Simulation summary

MS0 gives a substitutional Cl impurity at the C site in rocksalt titanium(IV) carbide (1-in-27 replacement) (remark: doubtful: it includes the strain energy of another functional's geometry) a ΔE<sub>sub</sub> of 0.85 eV.
SG4 predicts that a substitutional In impurity at the Ga site in tetragonal Al1 Ga2 (P4/mmm) (1-in-36 replacement) (remark: doubtful: it includes the strain energy of another functional's geometry) has a ΔE<sub>sub</sub> of 0.26 eV.
r2SCAN gives a substitutional Eu impurity at the Ca site in cubic Au1 Ca1 Cu1 La1 (F-43m) (1-in-8 replacement) a ΔE<sub>sub</sub> of 0.02 eV.
MS2 gives a substitutional Sc impurity at the Al site in gahnite (zinc aluminate) (1-in-16 replacement) (remark: doubtful: it includes the strain energy of another functional's geometry) a ΔE<sub>sub</sub> of -0.41 eV.
LDA predicts that a substitutional Sb impurity at the Co site in L12 VCo<sub>3</sub> (1-in-24 replacement) (remark: doubtful: it includes the strain energy of another functional's geometry) has a ΔE<sub>sub</sub> of 1.05 eV.
r2SCAN gives a substitutional Sn impurity at the Zr site (6-fold site) in hexagonal Al1 N2 Zr3 (P6<sub>3</sub>/mmc) (1-in-24 replacement) (remark: doubtful: the cell's symmetry or starting geometry may have kept it from a lower structure) a ΔE<sub>sub</sub> of 7.33 eV.
PBEsol gives a substitutional Sb impurity at the Ta site (12-fold site) in tetragonal B2 Ta3 (P4/mbm) (1-in-18 replacement) a ΔE<sub>sub</sub> of 2.94 eV.
PET-MAD-S 1.6 (machine-learned potential) predicts that a substitutional Sn impurity at the Sb site (next to 2 Au and 3 Se) in monoclinic Au1 Sb3 Se3 (P2<sub>1</sub>/m) (1-in-12 replacement) has a ΔE<sub>sub</sub> of -0.24 eV.